Calculated properties

amorphous gallium zinc oxide with an atomic Ga:Zn ratio of 5:1, 10 O atoms (those within 4 Å of the defect) at an O vacancy (charge 0; the missing O was bonded to 2 Ga and 1 Zn; nearest metals Ga at 1.2 Å, Ga at 1.6 Å, Zn at 2.5 Å, Ga at 3.1 Å and Ga at 3.3 Å) | DFT (r2SCAN) (remark: not checked against measurements; a learned potential made the glass) | average initial-state O 1s core-level binding energy shift relative to the same atoms in the defect-free structure: -0.10 eV
amorphous indium zinc oxide with an atomic In:Zn ratio of 5:1, 11 O atoms (those within 4 Å of the defect) at interstitial H (charge -1; as H on metal; nearest metals Zn at 1.7 Å, In at 1.9 Å, In at 2.3 Å, In at 3.1 Å and In at 3.4 Å) | DFT (r2SCAN) (remark: not checked against measurements; a learned potential made the glass; usually not the lowest form at this charge; without the cell's charged background, about 0.2 eV higher per unit of positive charge) | average initial-state O 1s core-level binding energy shift relative to the same atoms in the defect-free structure: -0.09 eV
amorphous In-Ga-Zn oxide (In:Ga:Zn = 1:2:1), 21 O atoms (those within 4 Å of the defect) at an O vacancy with one H 3.9 Å away (charge -1; as H on metal; the missing O was bonded to 1 In and 2 Ga; the metals nearest to the vacant site are In at 1.4 Å, Ga at 1.7 Å, Zn at 2.2 Å, Ga at 2.8 Å and Zn at 3.6 Å) | DFT (r2SCAN) (remark: not checked against measurements; a learned potential made the glass; metals trap two of the electrons, and in HSE06 such forms are almost never as stable as charge +1; without the cell's charged background, about 0.2 eV higher per unit of positive charge) | average initial-state O 1s core-level binding energy shift relative to the same atoms in the defect-free structure: -0.03 eV
amorphous InGaZnO_x (In/Ga/Zn molar ratio 1/4/1), 16 non-hydroxyl O atoms (those within 4 Å of the defect) at interstitial H (charge +1; as a hydroxyl; nearest metals Ga at 2.4 Å, Ga at 2.4 Å, Ga at 2.7 Å, In at 3.1 Å and Ga at 3.1 Å) | DFT (r2SCAN) (remark: not checked against measurements; a learned potential made the glass; without the cell's charged background, about 0.2 eV higher per unit of positive charge) | average initial-state O 1s core-level binding energy shift relative to the same atoms in the defect-free structure: 0.22 eV